Calculated properties

Crystal  Case  Functional  Remark  Migration barrier of the Th interstitial or interstitialcy (along [1-21]) [eV]
Th diffusion along the coincidence interface of Ir(111) with N-terminated WC-type TaN(0001)  matched at 16:13 surface cells, rotated by 13.9°, TaN strained by 2.7% and 2.7%  PBEsol  the same calculation in r2SCAN missed its lab check; an idealized interface  3.21